{"formula": "rocksalt BaS", "xc": "GW (G0W0@PBE)", "calculated band gap [eV]": 3.56, "measured": "band gap 3.78 eV (rock salt, indirect)"}